WC predicts that orthorhombic AgCuO in Cmme (remark: doubtful: it includes the strain energy of another functional's geometry) has a ΔE_mix vs. Pn-3m Cu2O and Pn-3m Ag2O of -30.78 meV per atom.